Calculated properties

Within PBEsol, Ni₅Ta (No. 216) (+2.4% axial strain along [111] at fixed cross-section) (remark: without LO-TO splitting) is found to have a highest zone-center phonon of 449 cm⁻¹.